Simulation summary

fcc In; r2SCAN+rVV10; heat of formation: 0.0 eV per atom
TiTcSn4 (I422); r2SCAN; heat of formation: -0.1 eV per atom
Ag2Si (No. 225); r2SCAN; heat of formation: 0.3 eV per atom
Cd3Sc (No. 194); r2SCAN; heat of formation: -0.2 eV per atom